CsRbCl2 (No. 123) was studied in r2SCAN, where its effective mass of electrons equals 0.37 mₑ.
GePb7 (No. 215) was studied in PBEsol, where its formation enthalpy equals 0.30 eV atom⁻¹.
MgO2 (Pa-3) was studied in RPBE, where its formation enthalpy equals -1.55 eV atom⁻¹. In the lab, it shows a formation enthalpy of -148.9 kcal/mol (298 K).
Li2AgVO4 (No. 187) was studied in PET-MAD-S 1.6 (machine-learned potential), where its second-order elastic constant C11 equals 104.8 GPa, its second-order elastic constant C12 equals 195.4 GPa, its second-order elastic constant C13 equals 11.52 GPa, its second-order elastic constant C33 equals 53.62 GPa and its second-order elastic constant C44 equals 4.04 GPa.